{"formula": "TaCo5", "sg": "Cmmm", "xc": "DFT-r2SCAN", "avg. Im ε_inter for λ from 800 to 2500 nm": 41}
{"formula": "rhombohedral ScMgZn17", "sg": "#160", "xc": "DFT-r2SCAN", "avg. Im ε_inter for λ from 800 to 2500 nm": 75}
{"formula": "cubic BaAu4Bi", "sg": "#216", "xc": "DFT-r2SCAN", "avg. Im ε_inter for λ from 800 to 2500 nm": 26}
{"formula": "monoclinic Ti2TeSe3", "sg": "#6", "xc": "r2SCAN+rVV10", "avg. Im ε_inter for λ from 800 to 2500 nm": 18}